Simulation summary

aqueous equilibrium [Ce(H2O)8]³⁺ + HPO4²⁻ ⇌ [Ce(HPO4)(H2O)8]⁺, ligand, in any protonation state: phosphate
functional: PBE0-D3(BJ)/SMD//B3LYP-D4 with no outer waters
remark: the same calculation in ωB97M-V/SMD missed its lab check; the method's mean absolute error on like measurements is 8.8 log units
log10 of the binding constant at 25 °C: 14.1

complex formation equilibrium C₂H₃N₃ + [Pb(H₂O)₆]²⁺ ⇌ [Pb(C₂H₃N₃)(H₂O)₅]²⁺ + H₂O in aqueous medium, ligand, in any protonation state: 1,2,4-triazole
functional: PBE0-D3(BJ)/SMD//B3LYP-D4 with 12 explicit outer waters
remark: the same calculation in ωB97M-V/SMD missed its lab check; the method's mean absolute error on like measurements is 2.2 log units
log10 of the binding constant at 25 °C: 0.5

the aqueous equilibrium [In(H2O)6]³⁺ + C4H4NO2⁻ ⇌ [In(C4H4NO2)(H2O)5]²⁺ + H2O, ligand, in any protonation state: succinimidate
functional: r²SCAN-D4/SMD//B3LYP-D4 with 12 explicit outer waters
remark: the same calculation in ωB97M-V/SMD missed its lab check; the method's mean absolute error on like measurements is 1.9 log units; a structure keeps a stray imaginary mode
log10 of the binding constant at 25 °C: 9.6

aqueous equilibrium [Ce(H2O)9]⁴⁺ + H3SiO4⁻ ⇌ [Ce(H3SiO4)(H2O)7]³⁺ + 2 H2O, ligand, in any protonation state: silicate
functional: PBE0-D3(BJ)/SMD//B3LYP-D4 with 12 explicit outer waters
remark: the same calculation in ωB97M-V/SMD missed its lab check; the method's mean absolute error on like measurements is 2.2 log units
log10 of the binding constant at 25 °C: 10.5

the aqueous equilibrium [Cu(H2O)4]⁺ + SO4²⁻ ⇌ [Cu(SO4)(H2O)2]⁻ + 2 H2O, ligand, in any protonation state: sulfate
functional: PBE0-D3(BJ)/SMD//B3LYP-D4 with 12 explicit outer waters
remark: the same calculation in ωB97M-V/SMD missed its lab check; the method's mean absolute error on like measurements is 2.2 log units
log10 of the binding constant at 25 °C: 4.1

displacement of H₂O from neutral [TiF₄(H₂O)₂] by F⁻ in water to give the [TiF₅(H₂O)]⁻ anion
functional: ωB97M-V/SMD//B3LYP-D4 with 12 explicit outer waters plus a DLPNO-CCSD(T) correction found without them
remark: the same calculation in ωB97M-V/SMD missed its lab check; the method's mean absolute error on like measurements is 2.3 log units
log10 of the binding constant at 25 °C: 7.4

reaction [Cu(H₂O)₆]²⁺ + NO₂⁻ ⇌ [Cu(NO₂)(H₂O)₅]⁺ + H₂O in aqueous solution, ligand, in any protonation state: nitrite
functional: PBE0-D3(BJ)/SMD//B3LYP-D4 with no outer waters
remark: the same calculation in ωB97M-V/SMD missed its lab check; the method's mean absolute error on like measurements is 8.8 log units
log10 of the binding constant at 25 °C: 7.6

reaction of [Ru(NH₂OH)₂(H₂O)₄]³⁺ with NH₂OH in water to yield [Ru(NH₂OH)₃(H₂O)₃]³⁺ and H₂O, ligand, in any protonation state: hydroxylamine
functional: LC-ωPBE-D3(BJ)/SMD//B3LYP-D4 with no outer waters
remark: the same calculation in ωB97M-V/SMD missed its lab check; the method's mean absolute error on like measurements is 8.8 log units
log10 of the binding constant at 25 °C: 8.5

the aqueous equilibrium [Zn(H2O)6]²⁺ + NH2OH ⇌ [Zn(NH2OH)(H2O)5]²⁺ + H2O, ligand, in any protonation state: hydroxylamine
functional: r²SCAN-D4/SMD//B3LYP-D4 with 12 explicit outer waters
remark: the same calculation in ωB97M-V/SMD missed its lab check; the method's mean absolute error on like measurements is 1.9 log units
log10 of the binding constant at 25 °C: 1.6

the aqueous equilibrium [Y(H2O)8]³⁺ + NH3 ⇌ [Y(NH3)(H2O)7]³⁺ + H2O
functional: ωB97M-V/SMD//B3LYP-D4 with no outer waters
remark: this method missed its lab check; the method's mean absolute error on like measurements is 8.1 log units
log10 of the binding constant at 25 °C: 1.5
standard Gibbs energy of reaction at 25 °C: -8.5 kJ/mol

[Al(H₂O)₆]^3+ + C₂H₃O₂^- <=> [Al(C₂H₃O₂)(H₂O)₅]^2+ + H₂O (aqueous), ligand, in any protonation state: acetate
functional: PBE0-D3(BJ)/SMD//B3LYP-D4 with 12 explicit outer waters
remark: the same calculation in ωB97M-V/SMD missed its lab check; the method's mean absolute error on like measurements is 2.2 log units
log10 of the binding constant at 25 °C: 4.2

[Co(H₂O)₆]²⁺ + C₃H₅NO₂S²⁻ = [Co(C₃H₅NO₂S)(H₂O)₃] + 3 H₂O (aqueous), ligand, in any protonation state: L-cysteinate
functional: LC-ωPBE-D3(BJ)/SMD//B3LYP-D4 with no outer waters
remark: the same calculation in ωB97M-V/SMD missed its lab check; the method's mean absolute error on like measurements is 8.8 log units
log10 of the binding constant at 25 °C: 30.3

reaction of [In(H₂O)₆]³⁺ with C₅H₅N in water to yield [In(C₅H₅N)(H₂O)₅]³⁺ and H₂O, ligand, in any protonation state: pyridine
functional: PBE0-D3(BJ)/SMD//B3LYP-D4 with 12 explicit outer waters
remark: the same calculation in ωB97M-V/SMD missed its lab check; the method's mean absolute error on like measurements is 2.2 log units
log10 of the binding constant at 25 °C: 6.7

Cu(H₂O)₄+ + H₂NSO₃- = Cu(H₂NSO₃)(H₂O)₃ + H₂O (aqueous), ligand, in any protonation state: sulfamate
functional: ωB97M-V/SMD//B3LYP-D4 with 12 explicit outer waters
remark: this method missed its lab check; the method's mean absolute error on like measurements is 1.8 log units
log10 of the binding constant at 25 °C: 3.6
standard Gibbs energy of reaction at 25 °C: -20.4 kJ/mol

displacement of H₂O from neutral [MnF₂(H₂O)₄] by F⁻ in water to give the [MnF₃(H₂O)₃]⁻ anion
functional: ωB97M-V/SMD//B3LYP-D4 with 12 explicit outer waters
remark: this method missed its lab check; the method's mean absolute error on like measurements is 1.8 log units
log10 of the binding constant at 25 °C: -3.3
standard Gibbs energy of reaction at 25 °C: 19.0 kJ/mol

reaction of aqueous [Ag(H₂O)₅]⁺ with Cl⁻ yielding dissolved [AgCl(H₂O)₂] plus 3 H₂O
functional: r²SCAN-D4/SMD//B3LYP-D4 with no outer waters
remark: the same calculation in ωB97M-V/SMD missed its lab check; the method's mean absolute error on like measurements is 8.8 log units; a structure keeps a stray imaginary mode
log10 of the binding constant at 25 °C: 13.7

complex formation equilibrium C₃H₄N₂ + [Hg(H₂O)₆]²⁺ ⇌ [Hg(C₃H₄N₂)(H₂O)₅]²⁺ + H₂O in aqueous medium, ligand, in any protonation state: imidazole
functional: r²SCAN-D4/SMD//B3LYP-D4 with 12 explicit outer waters
remark: the same calculation in ωB97M-V/SMD missed its lab check; the method's mean absolute error on like measurements is 1.9 log units
log10 of the binding constant at 25 °C: 6.4

[BiCl₄(H₂O)₂]⁻ + Cl⁻ = [BiCl₅(H₂O)]²⁻ + H₂O (aqueous)
functional: LC-ωPBE-D3(BJ)/SMD//B3LYP-D4 with no outer waters
remark: the same calculation in ωB97M-V/SMD missed its lab check; the method's mean absolute error on like measurements is 8.8 log units
log10 of the binding constant at 25 °C: 4.9

[Mo(H₂O)₆]^3+ + NO₃^- <=> [Mo(NO₃)(H₂O)₅]^2+ + H₂O (aqueous), ligand, in any protonation state: nitrate
functional: ωB97M-V/C-PCM//B3LYP-D4 with no outer waters
remark: the same calculation in ωB97M-V/SMD missed its lab check
log10 of the binding constant at 25 °C: 8.2

reaction [Ni(H₂O)₆]²⁺ + CHN₄⁻ ⇌ [Ni(CHN₄)(H₂O)₅]⁺ + H₂O in aqueous solution, ligand, in any protonation state: tetrazolate
functional: PBE0-D3(BJ)/SMD//B3LYP-D4 with no outer waters
remark: the same calculation in ωB97M-V/SMD missed its lab check; the method's mean absolute error on like measurements is 8.8 log units
log10 of the binding constant at 25 °C: 8.1

aqueous equilibrium [Hf(H2O)8]⁴⁺ + F⁻ ⇌ [HfF(H2O)7]³⁺ + H2O
functional: ωB97M-V/SMD//B3LYP-D4 with 12 explicit outer waters plus a DLPNO-CCSD(T) correction found without them
remark: the same calculation in ωB97M-V/SMD missed its lab check; the method's mean absolute error on like measurements is 2.3 log units
log10 of the binding constant at 25 °C: 11.9

reaction [Ga(HO₂)(H₂O)₅]²⁺ + HO₂⁻ ⇌ [Ga(HO₂)₂(H₂O)₄]⁺ + H₂O in aqueous solution, ligand, in any protonation state: peroxide
functional: DLPNO-CCSD(T)/CBS//B3LYP-D4 plus ωB97M-V/SMD solvation with no outer waters
remark: the same calculation in ωB97M-V/SMD missed its lab check; the method's mean absolute error on like measurements is 9.5 log units
log10 of the binding constant at 25 °C: 18.2

H₂O/F⁻ ligand exchange in water ([CoF₅(H₂O)]²⁻ → [CoF₆]³⁻)
functional: r²SCAN-D4/SMD//B3LYP-D4 with no outer waters
remark: the same calculation in ωB97M-V/SMD missed its lab check; the method's mean absolute error on like measurements is 8.8 log units; a species may have a lower form
log10 of the binding constant at 25 °C: 5.1

ligand-exchange equilibrium [Bi(H₂O)₈]³⁺ + C₃H₃N₂⁻ ⇄ [Bi(C₃H₄N₂)(OH)(H₂O)₄]²⁺ + 3 H₂O in aqueous medium, ligand, in any protonation state: pyrazole
functional: ωB97M-V/C-PCM//B3LYP-D4 with no outer waters
remark: the same calculation in ωB97M-V/SMD missed its lab check
log10 of the binding constant at 25 °C: 29.0